Simulation summary

* trigonal RbNaZn2As2 (P-3m1, #164): PET-OMat-S (machine-learned potential) (remark: without LO-TO splitting) highest Γ-point phonon frequency 230 cm^-1